First-principles data

Compound; Case; Functional; Remark; Result
amorphous indium gallium zinc oxide with an atomic ratio of In:Ga:Zn = 1:1:4; "O atom (bonded to 1 In, 1 Ga and 1 Zn; 3.88 Å from the defect) at interstitial H (charge +1; as a hydroxyl; nearest metals Ga at 2.5 Å, Zn at 2.5 Å, Zn at 2.5 Å, Zn at 2.6 Å and Zn at 2.9 Å)"; LAK on r2SCAN geometries; "such values missed their lab check; a learned potential made the glass"; quadrupole coupling C_Q of ¹⁷O 4.89 MHz
non-crystalline Si3N4 functionalized with NH2 at 4.3 groups/nm² and NH at 4.3 groups/nm²; "C atom (in C7H6O; bonded to 3 C) of reacted benzaldehyde (inserted into a surface Si-N bond), coverage 0.86 per nm²"; r2SCAN+rVV10; "one small patch, and a learned potential made the glass; the surface is metastable, as it has a lower form; other products may be lower"; "shortest bond length C-C 1.39 Å; longest bond length C-C 1.51 Å; height above the adsorbate-free surface's top heavy atom 0.7 Å"
gas-phase reaction MoF → Mo + F; -; a collision-limit estimate on ωB97M-V//PBE0-D3(BJ); not checked against measurements; "log10 of an upper bound on the high-pressure rate constant in s⁻¹ (200 °C) -37.3; log10 of an upper bound on the high-pressure rate constant in s⁻¹ (300 °C) -28.2; log10 of an upper bound on the high-pressure rate constant in s⁻¹ (400 °C) -21.8"
wurtzite GaN doped with 8.33% Sc on the cation sites; (0001) film at -2% biaxial strain, one quasi-random Ga44Sc4N48 cell, single domain; r2SCAN+rVV10; not checked against measurements; "elastic constant C11 368 GPa; elastic constant C12 165 GPa; elastic constant C13 118 GPa; elastic constant C33 400 GPa; elastic constant C44 84 GPa"
a-SiO2 (4.1 OH/nm²); reaction OH* + AcOH → OAc* + H2O (AcOH = acetic acid), 1.45 nm² cell, gas at 10 Pa; transition-state theory on rev-vdW-DF2//r2SCAN+rVV10; "not checked against measurements; one patch of a glass that a learned potential made; the slab has a lower form"; "Arrhenius activation energy of desorption of the gaseous product (250 °C) 0.44 eV; log10 of the rate constant of desorption of the gaseous product in s⁻¹ (250 °C) 11.3"
OSiO* → SiO* + O* step on the Si-terminated PtSi(011) slab (axes b < a < c); -; r2SCAN+rVV10//rev-vdW-DF2; the same calculation in rev-vdW-DF2 missed its lab check; activation barrier from the adsorbed reactant 1.84 eV
fourth transition state in the aqueous cleavage of the Si-N bond of Si(OH)3-NH2 (a cluster model of silicon nitride) by F⁻; "3 further explicit waters, etchant at 1 mol/L, associative path; at this point: Si-N breaks"; ωB97M-V/SMD//B3LYP-D4; -; "Si-N Wiberg bond order (bond to the leaving group) 0.20; intrinsic atomic orbital charge on the central Si 1.89 e; intrinsic atomic orbital charge on the leaving N -0.81 e"
fluorinated (-111) surface of monoclinic HfO2 with 18.3 F atoms per nm²; "surface O atom (bonded to 2 Hf; 3.5 Å below the adsorbate-free surface's top heavy atom) beside reacted InMe3 (split into C2H6In (on F) and CH3 (on Hf)), coverage 0.76 per nm²"; PBEsol ΔSCF on r2SCAN+rVV10 geometries; "its lab check passed, but had no case like this; the surface is metastable, as it has a lower form; other products may be lower"; "core-level O 1s binding energy (from the vacuum level of the adsorbate-free surface, calibrated to one measured line) 536.86 eV; core-level O 1s binding-energy shift (relative to the substrate's own line) -0.97 eV"
HfO2/SiO2/Si(001); "Si atom (bonded to 3 O at 1.63 to 1.65 Å and 1 Si at 2.47 Å; 1.4 Å from the defect's centre; 2.2 Å into the amorphous SiO2 from the Si/SiO2 interface at the channel's lower face) at an O vacancy (charge 0; 0.9 Å into the amorphous SiO2 from the Si/SiO2 interface at the channel's lower face) in a stack"; HSE06 ΔSCF; "atoms' shifts narrowly missed their lab check; one small model of the interface; the frozen core made Si's shifts 12% too large in test molecules; includes this model's interface dipole"; core-level Si 2p binding-energy shift (relative to the mean line inside the Si without the defect) 3.00 eV
CCCCC* → CCCC* + C* reaction on aluminum-terminated θ-CuAl2(001); -; RPBE//rev-vdW-DF2; "not checked against measurements; the surface itself rearranges"; reaction energy (each species adsorbed separately) 0.48 eV
4H-SiC(0001), with one H on each top Si atom, after adsorbing 4.1 H per nm²; reaction H(g) → H(surface), 0.98 nm² cell; HSE06//r2SCAN+rVV10; "r2SCAN+rVV10 missed its lab check on metals; a rebuilt layer, which a real surface needn't reach; on the hexagonally stacked one of this polytype's two terraces"; mean reaction energy (from zero up to this coverage) -1.85 eV
AlHF2 on the Al/Ni-terminated (110) surface of NiAl; -; detailed balance with unit sticking on r2SCAN+rVV10//rev-vdW-DF2; the same calculation in rev-vdW-DF2 missed its lab check on binding energies; "log10 of the desorption rate constant in s⁻¹ (200 °C) -7.1; log10 of the desorption rate constant in s⁻¹ (300 °C) -2.9; log10 of the desorption rate constant in s⁻¹ (400 °C) 0.0"